Computed values

Formula, Space group, System, Method, Result, experimental value
La2ScAlO6, P4/mmm, under 1.5 GPa, hybrid DFT (HSE06), "computed direct gap Eg,dir 4.375 eV", -
SrMnSbF, P4/nmm, -, HSEsol, "computed direct gap Eg,dir 1.626 eV; maximum local spin moment 4.269 μB", -
WO3, Pm-3m, +1.5% biaxial strain parallel to (110), GW (G0W0@PBE), "computed direct gap Eg,dir 1.950 eV", "unstrained WO3 (P21/c): smallest direct gap = 3.5 eV (direct optical gap, photoelectrochemical)"
ordered Sc0.5In0.5N, C2/m, -, r2SCANh, "computed direct gap Eg,dir 2.554 eV", -